Computed values

rev-vdW-DF2//r²SCAN+rVV10 run on fluorinated bixbyite Y2O3(111), with 3.1 F per nm², ligand transfer F* + TiCl4 → Cl* + TiFCl3, which hands Cl to a top Y atom (originally bonded to 3 O and 3 F), 1.94 nm² cell (remark: not checked against measurements; the reagent may bind far more strongly at the surface's O) finished: adsorption energy before reaction (negative if bound) = -2.11 eV
r2SCAN run on monoclinic zirconium dioxide in P21/c, No. 14, defect pair of an Y dopant on a Zr site and a C dopant on an O site, charge +2, at a 3-fold site of O, C1 symmetry, local vibrational mode: the 2nd highest of 2, mainly a stretch of O-C finished: share of the mode's kinetic energy (on the defect's C) = 0.63, share of the mode's kinetic energy (on an O 1.41 Å from the defect's C) = 0.30, share of the mode's kinetic energy (on an O 1.37 Å from the defect's C) = 0.02
r2SCAN run on Si0.5Ge0.5(100) (2×1), H-capped on every dimer atom, with 6.5 nm⁻² of extra O added, recoil ejection of SiO from the surface, kick along the outward normal to the group SiO as a whole with ligands that it shared with its neighbours, which has 2 Si-Si, 1 Si-Ge and 1 O-Si bonds to the surface and whose Si lies 3.56 Å below the highest atom, 1.22 nm² cell at 0 K (remark: not checked against measurements) finished: frozen-atom removal energy (to take neutral SiO far away with every atom frozen) = 7.77 eV
HSE06 on r²SCAN geometries run on a-InZnO (In:Zn = 1:3), Zn atom (bonded to 4 O; 3.69 Å from the defect) at an O vacancy holding one H (charge +1; as H on metal; the missing O was bonded to 4 Zn; nearest metals Zn at 1.9 Å, Zn at 2.0 Å, Zn at 2.0 Å, Zn at 3.0 Å and Zn at 3.5 Å) (remark: such values missed their lab check; a learned potential made the glass; the sign means little, as η is near 1) finished: quadrupole coupling C_Q of ⁶⁷Zn = 27.8 MHz